{"formula": "the aqueous oxidation of the Si-H bond of SiF3-H by H2O2 with F⁻", "case": "3 further explicit waters, etchant at 1 mol/L, its parts already together, multistep oxidation", "xc": "r²SCAN-D4/SMD//B3LYP-D4", "remark": "this method missed its lab check", "G(TS4) − G(separated reactants), Si-F forms, H transfer, 25 °C [kJ mol⁻¹]": 12.4, "free energy ΔG of the fourth reaction intermediate referenced to infinitely separated reactants (adduct, 25 °C) [kJ mol⁻¹]": -1.2, "Gibbs energy of the fifth transition state relative to the separated reactants (H-O forms, Si-H breaks and O-O breaks, 25 °C) [kJ/mol]": -0.7, "ΔG of the product complex vs. separated reactants (25 °C) [kJ mol⁻¹]": -483.0}
{"formula": "the aqueous cleavage of the Si-O bond of SiF3-OSi(OH)3 (a cluster model of SiO2) by OH⁻", "case": "4 further explicit waters, etchant at 1 mol/L, associative path", "xc": "ωB97M-V/C-PCM//B3LYP-D4", "remark": "this method missed its lab check", "fourth-TS Gibbs energy measured from the separated reactants, Si-O breaks and 2 H transfers, 25 °C [kJ mol⁻¹]": -26.2, "ΔG of the product complex vs. separated reactants (25 °C) [kJ mol⁻¹]": -79.2}
{"formula": "H3PO4-assisted hydrolysis of the Si–N bond in the silicon nitride cluster model SiF3-NHSiF3 in aqueous solution", "case": "associative pathway, 3 additional explicit waters, etchant concentration 1 mol/L", "xc": "LC-ωPBE-D3(BJ)/SMD//B3LYP-D4", "remark": "this method missed its lab check; in ωB97M-V/SMD it lies below a neighboring minimum, so is no barrier from that side", "relative Gibbs energy of TS4 (hydrogen transfer, 25 °C, separated reactants taken as zero) [kJ mol⁻¹]": -23.3}
{"formula": "aqueous cleavage of the Si-O bond of SiF-O at a corner of the cube Si8O12, whose other corners bear H (a cluster model of SiO2) by HF2⁻", "case": "associative pathway, 3 additional explicit waters, etchant concentration 1 mol/L", "xc": "ωB97M-V/C-PCM//B3LYP-D4", "remark": "this method missed its lab check", "Gibbs free energy change at 25 °C on going from the separated reactants to transition state 4 (breaking of the Si-O bond) [kJ mol⁻¹]": 28.1, "ΔG of the product complex vs. separated reactants (25 °C) [kJ mol⁻¹]": 4.0}
{"formula": "the aqueous cleavage of the Si-N bond of Si(NH2)(OH)2-N(SiH3)2 (a cluster model of silicon nitride) by H2F3⁻", "case": "3 further explicit waters, etchant at 1 mol/L, associative path", "xc": "ωB97M-V/C-PCM//B3LYP-D4", "remark": "this method missed its lab check; in ωB97M-V/SMD it lies below a neighboring minimum, so is no barrier from that side", "Gibbs free energy change at 25 °C on going from the separated reactants to transition state 4 (breaking of the Si-N bond) [kJ mol⁻¹]": -16.2}
{"formula": "reaction of H3PO4 with AlCl2(H2O)–PH2 (model compound for AlP) that cleaves the Al–P linkage in aqueous solution", "case": "explicit solvation by 3 further H2O, 1 mol dm⁻³ etchant, mechanism in which the metal first coordinates the new ligand", "xc": "LC-ωPBE-D3(BJ)/SMD//B3LYP-D4", "remark": "this method missed its lab check; no saddle was found, so a constrained structure stands in for it; in ωB97M-V/SMD it lies below a neighboring minimum, so is no barrier from that side; includes the metal's uptake of water; the metal may hold too few waters", "Gibbs free energy change at 25 °C on going from the separated reactants to transition state 4 (breaking of the Al-P bond) [kJ mol⁻¹]": -95.3}
{"formula": "H2O2-mediated cleavage of the Ge–N bond in aqueous solution (O–O bond preserved, oxidised germanium nitride surface modelled as a GeF3-NHGe(OH)3 cluster)", "case": "associative pathway, 3 additional explicit waters, etchant concentration 1 mol/L", "xc": "ωB97M-V/C-PCM//B3LYP-D4", "remark": "this method missed its lab check", "G(TS4) − G(separated reactants), Ge-O forms, H transfer, 25 °C [kJ mol⁻¹]": -7.4, "free energy ΔG of the fourth reaction intermediate referenced to infinitely separated reactants (adduct, 25 °C) [kJ mol⁻¹]": -40.5, "free-energy difference at 25 °C (fifth intermediate, an adduct, minus separated reactants) [kJ mol⁻¹]": -32.1, "ΔG of the product complex vs. separated reactants (25 °C) [kJ mol⁻¹]": -20.6}
{"formula": "Si-O bond-breaking step in wet etching of Al silicate by aqueous HF (cluster model SiF3-OAl(OH)2(H2O))", "case": "associative pathway, 3 additional explicit waters, etchant concentration 1 mol/L", "xc": "PBE0-D3(BJ)/SMD//B3LYP-D4", "remark": "this method missed its lab check; in ωB97M-V/SMD it lies below a neighboring minimum, so is no barrier from that side; includes the metal's uptake of water; the metal may hold too few waters; forms with a further bridge, which can be much lower, were left out", "relative Gibbs energy of TS4 (hydrogen transfer, 25 °C, separated reactants taken as zero) [kJ mol⁻¹]": -17.5}
{"formula": "Si-N hydrolysis in Si(OSiH3)2(NH2)-NHSiH3 (SiON cluster model, aqueous, NH3-assisted)", "case": "associative pathway, 3 additional explicit waters, etchant concentration 1 mol/L", "xc": "ωB97M-V/SMD//B3LYP-D4", "remark": "this method missed its lab check", "relative Gibbs energy of TS4 (hydrogen transfer, 25 °C, separated reactants taken as zero) [kJ mol⁻¹]": 49.5, "free energy ΔG of the fourth reaction intermediate referenced to infinitely separated reactants (adduct, 25 °C) [kJ mol⁻¹]": 27.7, "relative free energy ΔG of the Si–N bond-breaking transition state TS5 at 25 °C (separated reactants taken as zero) [kJ mol⁻¹]": 30.5, "ΔG of the product complex vs. separated reactants (25 °C) [kJ mol⁻¹]": -17.6}
{"formula": "Si–C bond-breaking reaction of SiF3-CH2SiH3 (a cluster modeling SiC or SiCO) with NH2O⁻ in water", "case": "associative pathway, 3 additional explicit waters, etchant concentration 1 mol/L", "xc": "r²SCAN-D4/SMD//B3LYP-D4", "remark": "this method missed its lab check", "relative Gibbs energy of TS4 (hydrogen transfer, 25 °C, separated reactants taken as zero) [kJ mol⁻¹]": 61.4, "free energy ΔG of the fourth reaction intermediate referenced to infinitely separated reactants (adduct, 25 °C) [kJ mol⁻¹]": -26.0, "Gibbs energy of the fifth transition state relative to the separated reactants (Si-C breaks and H transfer, 25 °C) [kJ/mol]": 34.9, "ΔG of the product complex vs. separated reactants (25 °C) [kJ mol⁻¹]": -135.7}
{"formula": "Ti–O bond-breaking step in the wet etching of TiO2 (modeled by the Ti(OH)3-OTi(OH)3 cluster) by aqueous HO2⁻ with retention of the etchant's O–O bond", "case": "explicit solvation by 3 further H2O, 1 mol dm⁻³ etchant, mechanism in which the metal first coordinates the new ligand", "xc": "ωB97M-V/SMD//B3LYP-D4", "remark": "this method missed its lab check; includes the metal's uptake of water; the metal may hold too few waters; forms with a further bridge, which can be much lower, were left out", "Gibbs free energy change at 25 °C on going from the separated reactants to transition state 4 (breaking of the Ti-O bond) [kJ mol⁻¹]": -40.7, "ΔG of the product complex vs. separated reactants (25 °C) [kJ mol⁻¹]": -48.9}
{"formula": "aqueous Si-N bond scission in Si(SiH3)2(NH2)-NHSiH3, a silicon-rich nitride cluster, by the OH⁻ anion", "case": "associative pathway, 3 additional explicit waters, etchant concentration 1 mol/L", "xc": "PBE0-D3(BJ)/SMD//B3LYP-D4", "remark": "this method missed its lab check; in ωB97M-V/SMD it lies below a neighboring minimum, so is no barrier from that side", "relative Gibbs energy of TS4 (hydrogen transfer, 25 °C, separated reactants taken as zero) [kJ mol⁻¹]": 40.1}
{"formula": "aqueous Si(OH)F2-OSiH3 + F⁻ reaction (Si–O cleavage, SiO2 cluster model)", "case": "associative pathway, 4 additional explicit waters, etchant concentration 1 mol/L", "xc": "ωB97M-V/SMD//B3LYP-D4", "remark": "this method missed its lab check; in ωB97M-V/SMD it lies below a neighboring minimum, so is no barrier from that side", "relative Gibbs energy of TS4 (hydrogen transfer, 25 °C, separated reactants taken as zero) [kJ mol⁻¹]": 38.7}
{"formula": "aqueous Si-O bond scission in Si(NH2)3-OSiH3, a silicon oxynitride cluster, by HF in the presence of HCl", "case": "3 additional explicit water molecules, 1 M preassociated etchant, associative pathway", "xc": "ωB97M-V/SMD//B3LYP-D4", "remark": "this method missed its lab check", "relative Gibbs energy of TS4 (hydrogen transfer, 25 °C, separated reactants taken as zero) [kJ mol⁻¹]": -68.1, "free energy ΔG of the fourth reaction intermediate referenced to infinitely separated reactants (adduct, 25 °C) [kJ mol⁻¹]": -69.4, "ΔG of the product complex vs. separated reactants (25 °C) [kJ mol⁻¹]": -152.3}
{"formula": "HO2⁻ oxidation of the Si–H bond in SiH2(NH2)-H in water (cluster model of H-rich nitride or polysilazane)", "case": "3 extra explicit H2O, [etchant] = 1 M, multistep oxidation pathway", "xc": "DLPNO-CCSD(T)/CBS//B3LYP-D4 plus ωB97M-V/SMD solvation", "remark": "this method missed its lab check", "Gibbs energy of the fourth transition state relative to the separated reactants (H-O forms, Si-H breaks and O-O breaks, 25 °C) [kJ/mol]": 38.0, "ΔG of the product complex vs. separated reactants (25 °C) [kJ mol⁻¹]": -452.8}
{"formula": "H3PO4-assisted hydrolysis of the Si–N bond in the SiCN cluster model SiF3-N(CH3)2 in aqueous solution", "case": "associative pathway, 3 additional explicit waters, etchant concentration 1 mol/L", "xc": "ωB97M-V/C-PCM//B3LYP-D4", "remark": "this method missed its lab check; no saddle was found, so a constrained structure stands in for it", "Gibbs free energy change at 25 °C on going from the separated reactants to transition state 4 (breaking of the Si-N bond) [kJ mol⁻¹]": 1.7}